First-principles data

non-crystalline Si₃N₄ with 4.3 surface NH₂ and 4.3 surface NH per square nanometer, tricarbonyl(trimethylenemethane)ruthenium adsorbed on a full inhibitor layer of acetylacetone (enol) (bound by Hacac + NH2* → C5H7O2* + NH3; 3.4 per nm²), supercell area 1.16 nm², p_gas = 10 Pa by transition-state theory on HSE06-D3(BJ)//r2SCAN+rVV10 (remark: not checked against measurements; one patch of a glass that a learned potential made; the slab has a lower form; with estimated vibrations) -> log10 of the equilibrium fractional coverage by the intact molecule at 250 °C, ignoring reactions -9.7
pristine Cu(111), hexanethiol adsorbed, supercell area 0.88 nm², p_gas = 10 Pa by transition-state theory on rev-vdW-DF2//r2SCAN+rVV10 (remark: this method missed its lab check on desorption; crowded by its periodic images) -> log10 of the equilibrium fractional coverage by the intact molecule at 250 °C, ignoring reactions -3.9
amorphous Al₂O₃ with 7.2 OH/nm², 1,3-diisopropylimidazol-2-ylidene adsorbed, supercell area 2.22 nm², p_gas = 10 Pa by transition-state theory on rev-vdW-DF2//r2SCAN+rVV10 (remark: not checked against measurements; one patch of a glass that a learned potential made; the slab has a lower form) -> log10 of the equilibrium fractional coverage by the intact molecule at 250 °C, ignoring reactions 0.0
amorphous SiO₂ with 4.1 OH/nm², tetrakis(dimethylamido)hafnium adsorbed on a full inhibitor layer of 1,2,4-triazole (bound by triazole + OH* → C2H2N3* + H2O; 3.4 per nm²), supercell area 1.45 nm², p_gas = 10 Pa by transition-state theory on HSE06-D3(BJ)//r2SCAN+rVV10 (remark: not checked against measurements; one patch of a glass that a learned potential made; the slab has a lower form; with estimated vibrations) -> log10 of the equilibrium fractional coverage by the intact molecule at 250 °C, ignoring reactions -9.0
pristine Ru(0001), tetrakis(dimethylamido)titanium adsorbed on a full inhibitor layer of (dimethylamino)trimethylsilane (bound by SiMe3(NMe2) → SiC5H14N* + ½ H2; 1.9 per nm²), supercell area 1.57 nm², p_gas = 10 Pa by transition-state theory on optB88-vdW//r2SCAN+rVV10 (remark: not checked against measurements; with estimated vibrations) -> log10 of the equilibrium fractional coverage by the intact molecule at 250 °C, ignoring reactions -7.6
amorphous HfO2 with 6.7 OH per nm², HfI4 adsorbed on a full inhibitor layer of trimethoxy(propyl)silane (bound by Si(nPr)(OMe)3 + H* → SiC5H13O2* + CH4O; 2.5 per nm²), less one molecule per cell,, 1.19 nm² cell, gas at 10 Pa by transition-state theory on HSE06-D3(BJ)//r2SCAN+rVV10 (remark: not checked against measurements; one patch of a glass that a learned potential made; with estimated vibrations) -> log10 of the equilibrium fractional coverage by the intact molecule at 250 °C, ignoring reactions 0.0
amorphous TiO₂ with 4.1 OH/nm², dimethylbis(methylcyclopentadienyl)hafnium adsorbed, supercell area 1.46 nm², p_gas = 10 Pa by transition-state theory on ωB97M-V//r2SCAN+rVV10 (remark: not checked against measurements; one patch of a glass that a learned potential made) -> log10 of the equilibrium fractional coverage by the intact molecule at 250 °C, ignoring reactions -2.7
pristine W(110), MoCl5 adsorbed on a full inhibitor layer of ethanethiol (bound by EtSH → C2H5S* + ½ H2; 6.1 per nm²), supercell area 1.48 nm², p_gas = 10 Pa by transition-state theory on optB88-vdW//r2SCAN+rVV10 (remark: not checked against measurements; each molecule is taken to wait as the bound ion; the adsorbed precursor is ionized, so this holds only at about one per cell; with estimated vibrations) -> log10 of the equilibrium fractional coverage by the intact molecule at 400 °C, ignoring reactions -2.1
amorphous WO₃ with 4.1 OH/nm² (model of the native oxide on W), butanal adsorbed, supercell area 1.46 nm², p_gas = 10 Pa by transition-state theory on rev-vdW-DF2//r2SCAN+rVV10 (remark: not checked against measurements; one patch of a glass that a learned potential made) -> log10 of the equilibrium fractional coverage by the intact molecule at 250 °C, ignoring reactions -4.5
amorphous Ta2O5 with 4.7 OH per nm², bis(acetylacetonato)dioxomolybdenum adsorbed, 1.27 nm² cell, gas at 10 Pa by transition-state theory on r2SCAN+rVV10 (remark: not checked against measurements; one patch of a glass that a learned potential made; the slab has a lower form) -> log10 of the equilibrium fractional coverage by the intact molecule at 250 °C, ignoring reactions -0.2
clean TiN(100), trichloro(propyl)silane adsorbed, supercell area 1.16 nm², p_gas = 10 Pa by transition-state theory on optB88-vdW//r2SCAN+rVV10 (remark: not checked against measurements) -> log10 of the equilibrium fractional coverage by the intact molecule at 250 °C, ignoring reactions 0.0